DFT results

amorphous SiO2 with 4.1 OH per nm², Si2Cl6 adsorbed, 1.45 nm² cell; transition-state theory on optB88-vdW//r²SCAN+rVV10 (remark: not checked against measurements; one patch of a glass that a learned potential made; the slab has a lower form); Arrhenius E_des for intact molecular desorption at 250 °C: 0.91 eV; decadic logarithm of the molecular desorption rate constant in s⁻¹ at 150 °C: 6.1; decadic logarithm of the molecular desorption rate constant in s⁻¹ at 250 °C: 8.2; decadic logarithm of the molecular desorption rate constant in s⁻¹ at 350 °C: 9.6; decadic logarithm of the molecular desorption rate constant in s⁻¹ at 450 °C: 10.6
amorphous Al2O3 with 7.2 OH per nm², HfCl4 adsorbed on a full inhibitor layer of bis(dimethylamino)dimethylsilane (bound by SiMe2(NMe2)2 + H* → SiC4H12N* + C2H7N; 1.8 per nm²), 1.11 nm² cell; transition-state theory on ωB97M-V//r²SCAN+rVV10 (remark: not checked against measurements; one patch of a glass that a learned potential made; the slab has a lower form; with estimated vibrations); Arrhenius E_des for intact molecular desorption at 250 °C: 1.67 eV; decadic logarithm of the molecular desorption rate constant in s⁻¹ at 150 °C: -1.2; decadic logarithm of the molecular desorption rate constant in s⁻¹ at 250 °C: 2.6; decadic logarithm of the molecular desorption rate constant in s⁻¹ at 350 °C: 5.2
a-Si3N4 slab terminated by NH2 (4.3 nm⁻²) and NH (4.3 nm⁻²), H2 adsorbed on a full inhibitor layer of CF3COOH (bound by CF3COOH + NH2* → C2O2F3* + NH3; 3.4 per nm²), surface cell area 1.16 nm²; transition-state theory on r²SCAN+rVV10 (remark: this method missed its lab check on layers' densities and losses; one patch of a glass that a learned potential made; the slab has a lower form); Arrhenius E_des for intact molecular desorption at 250 °C: 0.01 eV; log10 of the pre-exponential for desorption of the adsorbed molecule without reaction, in s⁻¹, at 250 °C: 12.6; decadic logarithm of the molecular desorption rate constant in s⁻¹ at 150 °C: 12.5; decadic logarithm of the molecular desorption rate constant in s⁻¹ at 250 °C: 12.5; decadic logarithm of the molecular desorption rate constant in s⁻¹ at 350 °C: 12.5; decadic logarithm of the molecular desorption rate constant in s⁻¹ at 450 °C: 12.5
bare W(110), tetrakis(dimethylamido)hafnium adsorbed on a full inhibitor layer of 1,2,4-triazole (bound by triazole → C2H3N3*; 2.7 per nm²), less one molecule per cell,, 1.48 nm² cell; transition-state theory on optB88-vdW//r²SCAN+rVV10 (remark: not checked against measurements; with estimated vibrations); Arrhenius E_des for intact molecular desorption at 250 °C: 1.89 eV; decadic logarithm of the molecular desorption rate constant in s⁻¹ at 150 °C: 1.2; decadic logarithm of the molecular desorption rate constant in s⁻¹ at 250 °C: 5.5; decadic logarithm of the molecular desorption rate constant in s⁻¹ at 350 °C: 8.4
clean Ru(0001), NH3 adsorbed on a full inhibitor layer of acetylacetone (enol) (bound by Hacac → C5H7O2* + ½ H2; 2.5 per nm²), surface cell area 1.57 nm²; transition-state theory on optB88-vdW//r²SCAN+rVV10 (remark: r2SCAN+rVV10 missed its lab check on layers' densities and losses); Arrhenius E_des for intact molecular desorption at 250 °C: 0.50 eV; decadic logarithm of the molecular desorption rate constant in s⁻¹ at 150 °C: 11.2; decadic logarithm of the molecular desorption rate constant in s⁻¹ at 250 °C: 12.4
amorphous HfO2 surface bearing 6.7 OH groups per nm², HfCl4 adsorbed on a full inhibitor layer of butylphosphonic acid (bound by BuPO3H2 + OH* → PC4H10O3* + H2O; 3.3 per nm²), surface cell area 1.19 nm²; transition-state theory on HSE06-D3(BJ)//r²SCAN+rVV10 (remark: not checked against measurements; it binds more strongly between the inhibitors; one patch of a glass that a learned potential made; rates may be too high at low temperature; with estimated vibrations); Arrhenius E_des for intact molecular desorption at 250 °C: 1.29 eV; decadic logarithm of the molecular desorption rate constant in s⁻¹ at 150 °C: 2.0; decadic logarithm of the molecular desorption rate constant in s⁻¹ at 250 °C: 5.0; decadic logarithm of the molecular desorption rate constant in s⁻¹ at 350 °C: 7.0